low quartz (SiO2), V_Si center, charge -3, spin 1/2, about C1 symmetry, nucleus: O with 1 Si at 1.61 Å, with the most spin by HSE (remark: HSE06, which gave the structure, may spread the hole too far) => atomic p spin population ρ_p (PAW sphere) 0.554 electrons